Relaxed structures from a DFT study of In on As's site near the interface of HfO2 on In-terminated InAs(001)

They can include metastable forms and reference structures, such as a clean host or a free molecule. Learned potentials proposed many of the starting structures, and made any amorphous part.

A periodic cell (As39H2Hf42In49O95), relaxed in HSE06:
227
Lattice="12.2171 0 0 0 12.2171 0 -0.5656 0.4822 28.2393" pbc="T T T"
O 1.038 0.692 0.052
In 5.659 3.359 0.129
In 0.153 2.638 0.422
In 8.565 7.028 0.376
In 9.363 11.954 0.449
In 2.778 6.503 0.736
In 2.92 0.018 0.868
In 7.459 4.8 1.586
As 10.729 7.961 1.579
As 1.3 4.634 1.824
As 4.566 8.032 1.823
As 7.424 10.832 1.812
As 10.477 1.622 1.894
As 4.6 1.62 1.969
As 1.313 10.613 2.067
In 11.899 6.218 3.229
In 9.118 9.302 3.206
In 2.963 3.163 3.301
In 12.045 0.092 3.427
In 8.872 3.232 3.408
In 6.008 0.098 3.495
In 2.918 9.232 3.56
In 5.708 6.642 3.693
As 1.405 1.669 4.869
As 4.421 4.719 4.901
As 10.528 4.676 4.89
As 1.317 7.612 4.873
As 7.626 7.855 4.916
As 10.5 10.791 4.922
As 7.527 1.613 5.003
As 4.475 10.79 5.007
In 2.894 0.138 6.421
In -0.115 3.184 6.401
In 5.975 3.183 6.436
In 9.035 6.195 6.431
In 12.073 9.236 6.376
In 2.844 6.198 6.477
In 6.022 9.305 6.515
In 9.03 12.299 6.501
As 10.583 1.648 7.935
As 4.383 1.697 7.945
As 4.425 7.745 7.933
As 10.54 7.748 7.941
As 1.391 10.767 7.903
As 1.328 4.708 8.019
As 7.447 4.75 7.953
As 7.531 10.794 8.067
In 9.038 3.213 9.383
In -0.149 12.269 9.422
In 5.894 12.355 9.439
In 2.875 3.202 9.514
In -0.177 6.289 9.536
In 5.912 6.254 9.507
In 2.915 9.272 9.474
In 9.05 9.203 9.553
As 7.479 1.697 10.834
As 1.303 1.633 10.938
As 4.332 4.803 11.04
As 10.439 4.776 10.991
As 10.675 10.682 11.014
As 4.446 10.785 10.991
As 7.437 7.741 11.074
As 1.363 7.821 11.068
In 8.962 12.236 12.204
In 6.012 3.28 12.341
In 11.95 3.17 12.399
In 2.851 12.324 12.401
In 8.941 6.244 12.638
In 5.981 9.327 12.624
In 2.814 6.319 12.662
In 0.004 9.335 12.787
As 4.507 1.658 13.681
As 10.228 1.679 13.732
As 1.256 4.583 14.016
As 7.736 10.787 13.954
As 7.34 4.681 14.146
As 10.591 7.647 14.177
As 4.304 7.948 14.184
As 1.514 11.05 14.249
In 6.012 12.347 15.127
In 3.1 3.163 15.231
In 11.816 0.425 15.309
In 8.531 2.727 15.492
In 11.54 5.537 15.506
In 5.59 6.088 15.496
In 9.431 9.414 15.735
In 3.225 9.723 15.946
O 11.071 10.794 16.02
O 10.093 4.137 16.097
O 3.913 4.907 16.055
O 5.135 10.82 16.215
O 6.672 1.696 16.436
O 2.689 1.726 16.594
O -0.17 1.982 16.784
H 8.187 9.31 16.916
O 9.397 1.73 17.179
O 1.556 9.273 17.3
O 5.605 6.343 17.634
O 8.419 6.555 17.634
O 10.876 8.372 17.555
O 11.774 5.388 17.672
Hf -0.275 10.13 17.728
Hf 10.695 3.241 17.814
O 4.108 9.07 17.804
Hf 1.435 1.707 18.02
Hf 3.85 5.307 18.067
Hf 5.658 10.38 18.173
Hf 5.823 1.834 18.268
O 4.678 3.379 18.299
O 0.772 11.954 18.288
O 2.261 3.939 18.547
Hf 10.222 6.732 18.479
O 7.514 11.411 18.507
O 4.892 12.306 18.485
O 10.099 10.916 18.585
O 2.274 6.557 18.677
Hf 9.057 0.514 18.788
Hf 7.069 6.827 18.978
O 6.89 8.903 18.974
O 9.727 4.607 19.123
Hf 2.557 8.693 19.08
O 0.09 3.109 19.184
O 7.537 2.045 19.256
Hf 0.752 5.184 19.429
O 10.011 2.141 19.629
O 2.586 1.317 19.665
O 0.446 9.625 19.66
Hf 8.618 9.981 19.702
O 2.876 10.611 19.747
O 9.001 7.796 19.836
O 11.732 6.877 19.95
O 4.329 5.141 20.039
O 7.216 5.095 20.054
Hf 3.451 3.241 20.227
O 4.297 7.94 20.185
O 5.31 10.476 20.229
Hf 8.446 3.525 20.306
O 5.026 1.913 20.41
Hf 1.194 11.508 20.394
Hf 4.209 12.149 20.446
O 11.716 12.546 20.575
O 8.986 11.864 20.712
O 2.113 4.934 20.982
Hf 11.511 2.403 21.091
O 1.803 7.871 21.101
O 10.195 9.555 21.214
Hf -0.094 8.433 21.252
O -0.318 4.561 21.381
Hf 3.431 6.533 21.417
O 6.844 7.323 21.438
Hf 5.589 8.93 21.487
O 7.645 9.782 21.664
O 1.2 2.545 21.814
O 2.609 12.192 21.807
O 5.773 12.365 21.89
O 6.941 3.315 22.002
O 9.699 3.269 21.965
O 8.836 5.877 22.033
Hf 8.845 7.975 21.982
O 0.368 10.454 22.15
Hf 10.541 11.538 22.071
O 3.703 2.923 22.264
Hf 6.856 5.33 22.301
O 4.95 5.623 22.501
Hf 5.485 1.979 22.579
O 10.823 7.467 22.623
O 11.133 1.203 22.685
Hf 10.523 5.121 22.802
O 4.204 8.075 22.774
Hf 1.369 4.501 22.87
Hf 2.282 1.47 23.209
O 5.573 10.112 23.223
Hf 7.121 11.443 23.16
O 2.703 5.891 23.321
O 9.002 12.285 23.378
O 0.04 5.654 23.831
O 8.576 8.122 23.936
O 4.064 1.067 24.047
Hf 9.802 1.97 23.978
O 10.816 10.658 24.033
O 6.672 1.088 24.077
O 11.04 3.545 24.132
O 0.946 0.427 24.305
O 1.823 3.179 24.287
O 6.755 5.403 24.311
Hf 0.695 10.598 24.348
Hf 4.522 6.166 24.432
Hf 4.229 9.278 24.545
O 9.784 5.792 24.636
O 0.35 8.594 24.681
O 2.712 10.608 24.68
O 8.337 3.067 24.832
Hf 10.553 7.848 24.783
O 7.74 10.591 24.95
O 5.713 7.853 25.071
O 3.158 7.673 25.258
O 10.618 0.956 25.508
O 4.081 4.626 25.537
Hf 11.472 4.826 25.747
Hf 7.454 8.621 25.673
Hf 9.592 11.23 25.654
Hf 6.995 1.877 25.948
Hf 8.197 4.924 25.868
O 9.683 9.17 26.016
O 5.016 10.488 26.016
Hf 3.894 12.304 25.956
Hf 1.31 7.363 26.069
Hf 2.449 3.677 26.242
O 1.282 5.341 26.2
O 11.481 6.851 26.237
Hf 0.338 0.983 26.272
O 2.381 1.448 26.33
O 0.227 11.108 26.317
O 5.246 1.321 26.643
O 0.174 3.111 26.606
O 8.057 6.842 26.558
O 8.21 0.542 26.673
O 6.888 3.683 26.919
O 9.891 4.439 26.905
H 2.921 6.645 27.405
O 6.96 9.068 27.6
O 1.029 8.421 27.737
O 10.112 11.207 27.666
O 3.536 11.536 27.851
O 3.084 3.831 28.05
In -0.394 10.002 28.166
In 5.263 10.252 28.169

A periodic cell (As40H2Hf42In48O95), relaxed in r2SCAN:
227
Lattice="12.2171 0 0 0 12.2171 0 -0.5656 0.4822 28.2393" pbc="T T T"
In 0.299 9.674 0.058
In 0.909 2.571 0.46
In 9.441 12.112 0.533
In 2.914 6.73 0.711
In 3.109 0.065 0.973
As 9.022 2.934 1.057
As 10.966 1.638 1.65
As 10.837 8.041 1.704
As 1.445 4.842 1.813
As 7.522 10.91 1.803
As 4.864 7.96 1.869
As 4.731 1.884 1.988
As 1.481 10.688 2.193
In 8.303 3.918 3.285
In 11.969 6.202 3.311
In 9.071 9.331 3.272
In 3.046 3.447 3.408
In 6.342 6.08 3.388
In 6.281 0.323 3.457
In 3.179 9.214 3.546
In 12.117 0.166 3.552
As 10.413 4.736 4.829
As 1.49 1.814 4.873
As 1.38 7.744 4.852
As 7.56 7.906 4.905
As 10.499 10.868 4.939
As 4.582 11.01 4.898
As 7.635 1.9 5.019
As 4.505 4.919 4.99
In 12.066 3.294 6.347
In 2.965 0.248 6.406
In 9.082 6.369 6.41
In -0.092 9.345 6.376
In 6.05 9.44 6.428
In 9.038 0.232 6.491
In 5.942 3.265 6.482
In 2.862 6.312 6.486
As 10.626 1.741 7.943
As 7.498 4.861 7.932
As 4.469 7.879 7.906
As 1.455 10.872 7.896
As 4.398 1.769 8.008
As 1.309 4.807 7.995
As 10.594 7.861 7.962
As 7.549 10.9 8.044
In 9.062 3.32 9.37
In -0.106 12.351 9.413
In 5.931 0.208 9.463
In 2.856 3.297 9.499
In 5.955 6.357 9.463
In 9.067 9.31 9.537
In 2.965 9.357 9.472
In -0.161 6.367 9.55
As 7.51 1.794 10.841
As 1.332 1.706 10.957
As 10.471 4.84 11.023
As 4.365 4.889 11.004
As 4.488 10.848 11.028
As 10.709 10.763 11.014
As 7.467 7.821 11.078
As 1.411 7.891 11.065
In 8.991 12.322 12.189
In 6.02 3.361 12.339
In -0.236 3.224 12.424
In 2.891 12.4 12.409
In 8.952 6.304 12.644
In 2.85 6.363 12.64
In 6.01 9.371 12.654
In 0.044 9.397 12.769
As 4.525 1.743 13.717
As 10.249 1.74 13.754
As 7.754 10.881 13.956
As 1.325 4.619 14.051
As 7.309 4.761 14.191
As 10.644 7.686 14.151
As 4.318 7.965 14.218
As 1.563 11.098 14.25
In 6.005 12.399 15.158
In 11.846 0.434 15.281
In 3.117 3.188 15.331
In 8.535 2.815 15.488
In 11.588 5.576 15.493
In 5.524 6.103 15.591
In 9.444 9.475 15.635
In 3.224 9.724 15.952
O 11.131 10.788 15.995
O 10.143 4.172 16.107
O 5.126 10.836 16.223
O 3.942 4.856 16.333
O 6.593 1.718 16.537
O 2.815 1.733 16.724
O -0.127 1.958 16.805
H 8.297 9.307 16.887
O 9.382 1.78 17.161
O 1.587 9.204 17.305
O 8.514 6.527 17.532
O 10.975 8.323 17.532
O -0.352 5.336 17.677
O 5.605 6.353 17.74
Hf -0.246 10.092 17.703
Hf 10.728 3.24 17.811
O 4.117 9.042 17.837
Hf 1.457 1.634 18.057
Hf 5.674 10.352 18.151
Hf 3.995 5.198 18.323
O 0.83 11.893 18.285
Hf 5.807 1.732 18.366
Hf 10.294 6.692 18.418
O 10.121 10.889 18.52
O 7.506 11.451 18.453
O 4.756 3.338 18.65
O 4.854 12.22 18.602
Hf 9.067 0.508 18.74
O 2.361 3.877 18.727
O 7.018 8.916 18.743
O 2.39 6.467 18.866
Hf 7.185 6.868 18.896
O 9.759 4.595 19.14
Hf 2.573 8.645 19.094
O 0.132 3.062 19.184
O 7.525 1.971 19.33
Hf 0.773 5.123 19.459
O 10.024 2.127 19.619
Hf 8.648 9.971 19.636
O 2.55 1.203 19.747
O 0.458 9.567 19.661
O 9.085 7.758 19.779
O 2.877 10.523 19.819
O 7.191 5.057 19.902
O 11.771 6.819 19.929
O 5.378 10.322 20.224
Hf 8.412 3.516 20.308
O 4.221 7.901 20.271
Hf 1.204 11.47 20.428
Hf 3.339 3.031 20.454
O 11.727 12.517 20.541
O 4.96 1.707 20.599
O 4.559 5.096 20.563
O 9.015 11.828 20.615
Hf 4.221 11.941 20.577
O 2.113 4.895 21.039
Hf 11.519 2.362 21.069
O 6.845 7.327 21.099
Hf -0.164 8.383 21.229
O 10.17 9.532 21.195
O 1.708 7.775 21.252
O -0.349 4.496 21.378
Hf 3.319 6.531 21.488
Hf 5.501 8.876 21.609
O 7.63 9.746 21.608
O 1.318 2.509 21.775
O 9.649 3.223 21.942
O 6.812 3.334 21.919
Hf 6.44 5.391 21.934
Hf 8.741 7.909 21.9
O 2.575 12.148 21.896
Hf 10.522 11.508 22.021
O 8.552 5.758 22.062
O 0.331 10.416 22.142
O 5.703 12.087 22.083
O 3.779 2.9 22.469
O 10.689 7.343 22.513
Hf 5.521 1.852 22.63
O 3.795 9.264 22.605
O 11.142 1.201 22.66
Hf 10.383 5.105 22.736
O 4.992 6.809 22.66
Hf 1.28 4.46 22.866
O 8.954 12.316 23.145
Hf 7.204 11.294 23.219
Hf 2.311 1.387 23.345
O 2.906 5.579 23.369
O 6.078 9.559 23.629
O -0.019 5.653 23.797
Hf 9.72 1.937 23.882
O 8.507 8.17 23.872
O 4.135 0.911 24.039
O 10.724 10.595 24.005
O 6.733 1.004 24.14
O 10.944 3.551 24.079
O 6.361 5.225 24.102
O 0.808 12.554 24.19
O 1.662 3.133 24.27
Hf 0.614 10.534 24.291
O 9.685 5.812 24.535
Hf 4.075 9.27 24.549
Hf 4.526 6.048 24.628
O 0.235 8.532 24.609
Hf 10.455 7.819 24.716
O 8.279 3.066 24.79
O 2.936 7.646 25.033
O 2.611 10.652 24.961
O 7.901 10.701 25.029
O 5.413 7.728 25.321
O 10.546 0.944 25.434
Hf 7.175 8.768 25.409
Hf 11.333 4.788 25.718
Hf 8.042 4.976 25.739
Hf 9.722 11.215 25.826
Hf 7.069 1.851 25.942
O 5.091 10.5 25.948
O 2.347 1.376 25.959
O 4.068 4.531 25.969
Hf 3.905 12.223 25.968
Hf 1.189 7.359 26.055
O 9.651 9.053 26.107
Hf 0.302 0.953 26.161
Hf 2.261 3.645 26.162
O 1.176 5.328 26.196
O 11.357 6.831 26.219
O -0.06 11.078 26.219
O 7.905 6.909 26.35
O 0.072 3.048 26.528
O 5.197 1.483 26.634
O 8.273 0.546 26.72
O 9.679 4.505 26.736
O 6.714 3.759 26.788
H 2.861 6.688 27.323
O 7.087 9.201 27.409
O 1.027 8.508 27.68
In 4.88 3.285 27.834
O 10.081 11.102 27.809
In 8.799 8.053 27.908
O 3.687 11.615 27.896
O 0.747 0.964 28.104
O 2.51 3.283 28.052
In 5.366 10.186 28.216

A periodic cell (As79H4Hf84In97O190, charge +4), relaxed in HSE06:
454
Lattice="12.2171 12.2171 0 -12.2171 12.2171 0 -0.5656 0.4822 28.2393" pbc="T T T"
In -6.476 9.666 0.003
O 1.15 12.863 0.045
In 0.303 21.855 0.103
In 5.854 15.456 0.174
In 0.125 2.598 0.383
In -3.625 6.869 0.382
In -2.833 11.84 0.489
In 0.302 14.771 0.515
In -3.259 16.349 0.513
In 9.351 11.929 0.562
In -9.194 12.671 0.736
In 2.804 18.771 0.698
In 2.748 6.545 0.778
In 3.018 12.167 0.823
As -1.558 7.926 1.591
As -4.859 4.872 1.677
As -1.381 20.218 1.713
As 1.26 4.638 1.787
As -7.673 8.044 1.848
As 4.623 8.003 1.773
As -4.793 10.778 1.794
As 7.402 10.761 1.806
As 1.402 16.836 1.809
As -1.564 13.633 1.906
As 4.647 13.84 1.944
As 10.477 13.855 1.895
As -10.691 10.917 2.032
As 1.42 10.559 2.055
As -7.384 14.12 2.07
In -0.318 6.233 3.238
In -3.062 15.369 3.237
In 2.948 3.292 3.317
In -6.283 6.331 3.349
In -3.145 9.249 3.27
In 9.08 9.287 3.25
In 8.883 15.53 3.254
In -0.18 18.38 3.27
In 12.062 12.354 3.438
In 3.039 15.396 3.353
In -9.244 9.349 3.498
In -0.039 12.174 3.491
In 6.04 12.304 3.488
In -6.042 12.365 3.456
In 3.002 9.187 3.553
In 5.704 6.621 3.665
As 1.428 1.727 4.844
As -1.755 4.725 4.836
As -4.702 7.81 4.849
As -1.676 16.917 4.847
As 1.362 19.938 4.818
As 4.408 4.773 4.938
As 1.333 7.629 4.856
As 7.613 7.823 4.908
As -1.713 10.766 4.916
As 10.498 10.822 4.888
As -7.692 10.92 4.936
As 1.447 13.877 4.855
As 7.526 13.932 4.896
As -4.592 13.979 4.899
As 4.434 17.005 4.885
As 4.488 10.808 4.994
In -0.145 3.228 6.347
In -3.239 6.262 6.394
In -0.141 9.235 6.384
In -6.192 9.341 6.419
In -9.295 12.415 6.399
In -3.14 12.373 6.444
In 2.916 12.367 6.442
In 9.029 12.385 6.429
In -6.211 15.446 6.404
In -0.094 15.396 6.377
In 5.951 15.446 6.399
In -3.176 18.423 6.432
In 2.871 18.479 6.422
In -0.138 21.498 6.355
In 2.835 6.244 6.503
In 6.036 9.322 6.501
As -1.63 1.687 7.899
As -4.771 4.772 7.927
As -7.778 7.809 7.887
As -1.693 7.757 7.921
As 4.434 7.782 7.93
As -10.803 10.812 7.863
As 1.396 10.775 7.893
As -1.611 13.893 7.928
As 4.407 13.936 7.933
As -7.795 13.956 7.914
As -4.752 16.983 7.948
As -1.66 19.987 7.908
As 1.299 4.734 7.989
As -4.68 10.849 7.969
As 7.55 10.847 8.006
As 1.337 16.974 7.952
In -3.176 3.25 9.362
In -9.286 9.31 9.445
In -0.137 12.281 9.416
In -6.293 12.375 9.402
In 5.912 12.372 9.425
In -3.172 15.442 9.386
In -0.134 24.523 9.387
In 2.879 3.235 9.47
In -6.303 6.297 9.465
In -0.197 6.307 9.523
In 5.917 6.278 9.493
In -3.178 9.263 9.499
In 2.919 9.296 9.476
In 2.871 15.455 9.47
In -0.172 18.514 9.51
In -3.159 21.461 9.51
As -4.743 13.936 10.833
As 7.491 13.939 10.813
As -10.894 13.881 10.911
As 1.316 13.874 10.913
As -1.771 4.795 10.992
As 4.332 4.825 11.014
As -4.771 7.782 11.038
As 1.348 7.842 11.044
As -1.554 10.708 10.997
As -7.752 10.819 10.966
As 4.453 10.805 10.983
As -1.778 17.016 10.98
As 4.337 17.053 10.999
As -4.769 19.987 11.043
As 1.379 20.055 11.021
As -1.521 22.922 10.976
In -3.245 12.275 12.204
In 8.995 12.274 12.167
In -6.221 15.514 12.339
In 6.009 15.52 12.307
In -0.233 3.203 12.389
In 2.848 12.339 12.389
In -9.348 12.355 12.379
In -0.265 15.398 12.374
In -3.262 6.29 12.617
In 2.808 6.342 12.623
In -6.246 9.334 12.6
In 5.968 9.319 12.602
In -3.286 18.484 12.626
In 2.816 18.553 12.627
In 0.022 21.553 12.743
In -0.013 9.347 12.764
As -7.748 13.931 13.711
As -1.993 13.933 13.748
As 4.508 13.894 13.654
As 10.26 13.925 13.712
As 7.716 10.826 13.892
As -4.539 10.854 13.941
As 1.276 4.628 14.033
As 1.268 16.805 13.99
As 7.341 16.926 14.116
As -1.608 19.872 14.143
As -1.641 7.702 14.184
As -7.907 7.945 14.178
As 4.271 7.962 14.183
As -10.669 11.039 14.213
As 1.494 11.057 14.234
As -4.916 16.925 14.16
In 6.007 12.376 15.105
In -0.361 0.423 15.248
In -6.265 12.395 15.166
In 3.079 15.355 15.216
In -0.413 12.643 15.305
In -9.135 15.432 15.302
In -0.643 5.618 15.519
In 5.497 6.081 15.507
In -3.715 14.97 15.504
In 8.577 15.017 15.451
In -0.691 17.726 15.453
In 5.574 18.285 15.492
In -2.867 9.523 15.641
In -2.801 21.723 15.566
In -8.973 9.706 15.94
In 3.182 9.73 15.944
O -1.1 23.006 15.96
O -2.06 4.183 16.089
O -1.182 10.819 16.055
O -2.131 16.342 16.105
O 3.922 17.074 16.074
O 5.115 10.831 16.177
O 3.889 4.902 16.279
O -7.1 10.845 16.259
O 6.653 13.905 16.451
O -5.63 13.953 16.507
O 2.644 13.928 16.589
O -9.413 14.019 16.728
O -0.132 1.952 16.783
O -0.207 14.174 16.826
H -3.973 9.309 16.942
H 8.372 9.367 16.912
O 9.402 14.023 17.147
O -2.887 13.96 17.222
O 1.535 9.275 17.33
O 1.589 21.477 17.292
O -3.693 18.799 17.471
O 5.594 6.399 17.645
O -3.79 6.537 17.647
O -1.316 8.355 17.618
O -0.429 17.564 17.637
O 5.596 18.525 17.647
O -1.235 20.565 17.562
O -0.401 5.403 17.711
Hf -0.313 10.117 17.745
Hf -0.26 22.328 17.67
Hf -1.475 3.263 17.791
O -8.097 9.044 17.824
O 4.079 9.107 17.825
Hf -1.543 15.445 17.82
Hf -10.777 13.865 18.044
Hf 1.416 13.921 18.036
Hf 5.652 10.409 18.104
Hf 3.862 17.469 18.073
Hf -6.57 10.367 18.199
Hf 3.947 5.303 18.259
O -11.385 11.914 18.284
O 0.745 11.954 18.345
Hf 5.835 14.011 18.272
Hf -6.438 14.059 18.332
O 7.506 11.47 18.438
O 4.681 15.553 18.361
Hf -1.935 18.929 18.397
Hf -1.992 6.725 18.502
O 10.129 10.94 18.493
O -4.717 11.396 18.546
O 4.854 12.294 18.501
O 2.253 16.105 18.543
O -2.139 10.912 18.641
O -7.327 12.295 18.573
O -7.483 15.669 18.582
O 2.315 6.549 18.748
O 6.975 8.959 18.726
Hf 9.063 12.755 18.71
O 2.276 18.729 18.679
O 2.348 3.984 18.76
Hf -3.193 12.721 18.826
Hf -5.048 19.137 18.791
Hf -5.15 6.812 18.968
O -5.325 8.883 18.965
O -2.474 4.592 19.124
Hf 2.543 8.69 19.092
O -2.496 16.822 19.137
Hf 2.551 20.88 19.069
O 0.143 3.103 19.164
O 0.055 15.326 19.235
O -4.734 14.224 19.336
O 7.55 14.255 19.262
Hf 0.765 17.373 19.378
Hf 0.784 5.216 19.466
O -2.169 2.129 19.615
Hf 8.663 9.981 19.577
O 0.428 21.818 19.648
O 0.417 9.619 19.692
Hf -3.617 9.962 19.727
O -9.662 13.484 19.725
O 2.564 13.517 19.689
O -2.254 14.363 19.667
O -9.331 10.557 19.792
O 2.842 10.588 19.812
O -5.036 17.287 19.771
O -3.17 19.991 19.753
O -3.232 7.777 19.869
O -0.48 19.029 19.932
O -0.509 6.854 20.007
O -5.021 5.075 20.052
O 4.264 17.317 20.076
O -7.96 7.898 20.216
O 4.251 7.9 20.224
O 5.315 10.427 20.197
Hf 3.44 15.416 20.249
O -6.9 10.423 20.272
Hf -3.78 15.744 20.302
Hf 8.45 15.743 20.287
Hf -11.016 11.465 20.384
Hf 1.149 11.512 20.416
Hf -8.893 15.362 20.429
Hf -8.001 12.084 20.515
Hf 4.159 12.099 20.454
O 11.738 12.53 20.542
O 5.018 14.062 20.468
O -7.673 17.406 20.505
O 9.008 11.818 20.586
O -0.554 12.542 20.641
O -7.299 14.08 20.556
O -3.269 11.842 20.772
Hf -0.669 2.393 21.049
O 2.001 17.108 21.006
O -5.416 19.584 21.022
O 2.141 5.066 21.084
Hf -0.77 14.616 21.14
O 1.745 20.071 21.096
O 1.734 7.856 21.185
Hf -0.167 20.598 21.189
O -2.042 21.743 21.179
Hf -0.147 8.439 21.273
O -2.072 9.541 21.27
O -0.278 4.503 21.403
Hf 3.336 18.708 21.415
O -5.414 7.293 21.463
Hf -6.693 8.871 21.526
Hf 5.548 8.944 21.468
O 7.626 9.754 21.538
O -0.487 16.75 21.521
Hf 3.373 6.676 21.635
Hf -5.833 17.584 21.647
O -4.623 9.744 21.717
O 1.361 2.56 21.753
O 2.558 12.214 21.837
O -2.51 3.258 21.941
O -9.625 12.147 21.854
O -6.407 12.333 21.928
O 1.121 14.774 21.871
O -5.42 15.623 21.936
Hf -3.498 20.13 21.878
O -3.42 5.829 22.047
Hf -3.429 7.932 22.008
Hf 10.522 11.539 21.983
O 5.628 12.221 21.989
O -2.646 15.425 22.023
O 6.909 15.495 22.015
O -3.714 17.987 22.05
Hf -1.701 11.509 22.11
O 0.326 22.63 22.149
O 0.319 10.456 22.188
O 3.676 15.117 22.283
Hf 6.795 17.508 22.294
O -8.47 15.214 22.461
O 4.878 17.828 22.509
O -1.018 1.22 22.649
O -1.441 7.438 22.647
O 3.875 8.651 22.638
Hf 5.442 14.149 22.586
Hf -6.725 14.172 22.633
O -1.581 19.565 22.569
Hf -1.682 5.145 22.783
O 5.133 6.413 22.784
O -8.099 8.045 22.811
O -1.151 13.421 22.753
Hf -1.936 17.292 22.848
Hf 1.392 4.47 22.898
Hf 1.2 16.745 22.91
O 8.959 12.427 23.04
Hf -5.115 11.337 23.146
Hf 7.182 11.464 23.065
Hf 2.251 13.723 23.23
O -6.735 10.094 23.253
Hf -9.941 13.604 23.274
O 2.563 18.126 23.305
O 2.893 5.675 23.497
O 5.99 9.785 23.498
O -3.234 12.179 23.473
O 0.082 5.655 23.823
Hf 9.739 14.22 23.811
O -0.183 17.859 23.931
O -3.805 20.387 23.862
O -3.703 8.082 23.967
O -8.143 13.18 24.039
Hf -2.494 14.114 24.034
O -1.536 22.83 24.01
O -1.22 3.566 24.102
O -1.417 10.566 24.093
O -5.506 13.297 24.121
O 4.048 13.289 24.061
O 6.682 13.272 24.056
O -11.393 12.556 24.209
O 1.751 3.109 24.321
O 0.929 12.633 24.323
O 1.725 15.426 24.316
O -1.39 15.778 24.252
O 6.739 17.593 24.299
Hf 0.572 22.759 24.272
Hf 0.69 10.585 24.377
Hf 4.402 18.399 24.398
Hf 4.123 9.207 24.541
O -2.459 5.785 24.63
Hf -8.081 9.254 24.573
O 0.335 8.581 24.712
O -5.847 17.332 24.725
O -2.694 18.03 24.741
Hf -1.794 20.015 24.719
O 0.196 20.759 24.651
Hf 4.562 6.029 24.76
Hf -1.717 7.869 24.787
O -9.611 10.607 24.796
O 2.722 10.63 24.793
O 7.92 10.889 24.897
O 8.327 15.235 24.851
O -4.564 10.521 24.987
O -3.926 15.243 25.021
O -6.612 7.831 25.104
O 5.58 7.761 25.182
O 3.011 19.894 25.238
O 3.079 7.634 25.274
Hf 7.15 9.069 25.293
O 10.507 13.155 25.404
O 3.978 16.824 25.418
O -1.633 13.13 25.546
Hf -0.849 4.83 25.744
Hf -4.848 8.565 25.721
Hf -2.685 11.156 25.653
Hf -4.092 4.876 25.84
Hf 9.736 11.262 25.825
Hf -0.856 17.002 25.849
Hf -4.239 17.132 25.801
O 5.181 10.428 25.914
Hf 3.9 12.278 25.928
Hf 7.043 13.982 25.948
Hf -8.392 12.213 25.955
Hf -5.214 13.993 25.997
Hf 1.231 7.341 26.109
O -2.634 9.117 26.057
O -7.279 10.435 26.08
O -9.962 13.503 26.113
O -8.176 16.717 26.138
Hf 1.178 19.568 26.074
O -2.828 21.18 26.063
O -0.801 6.855 26.24
Hf -11.992 13.169 26.175
O -0.121 23.304 26.231
Hf 2.207 3.586 26.25
O 1.19 5.308 26.271
O 0.258 11.102 26.339
Hf 0.336 13.182 26.269
O 2.417 13.68 26.326
Hf 2.43 15.911 26.27
O 1.161 17.544 26.255
O -0.909 19.063 26.26
O 0.061 3.064 26.527
O -4.249 6.754 26.594
O -7.097 13.713 26.611
O -4.068 12.632 26.711
O 5.313 13.415 26.655
O 0.129 15.302 26.651
O 8.294 12.73 26.781
O -2.393 4.425 26.902
O 6.811 15.815 26.905
O -2.399 16.577 27.131
O -5.275 15.749 27.25
O 7.028 9.09 27.329
H 2.83 18.883 27.333
H 2.858 6.576 27.448
O -4.332 18.444 27.371
O -5.334 8.917 27.669
O -2.089 11.158 27.65
O 0.955 20.67 27.718
O 0.99 8.404 27.765
O 3.587 11.439 27.789
O -2.169 23.246 27.83
O -8.636 11.721 27.899
In -7.401 15.477 27.867
O 3.318 16.175 27.968
In -3.501 20.284 27.965
In 5.324 10.184 28.105
O -9.593 15.241 28.068
In -0.389 10.007 28.197
O -11.843 13.339 28.172
